{"formula": "orthorhombic Mg3Zn4O7", "sg": "#44", "case": "Ca-on-Mg substitution (Ca_{Mg}) (site 2 of 2), 1 in 6", "xc": "DFT-r2SCAN", "lattice constant a [Å]": 3.265, "lattice constant b [Å]": 22.84, "lattice constant c [Å]": 4.555, "mean distance from the doped site to its 4 nearest neighbours [Å]": 2.194, "change in volume per atom [%]": 2.771}
{"formula": "tetragonal Sr2Pd", "sg": "#140", "case": "(100) face, 14.9 Å film", "xc": "vdW-DF-cx", "work function [eV]": 2.5}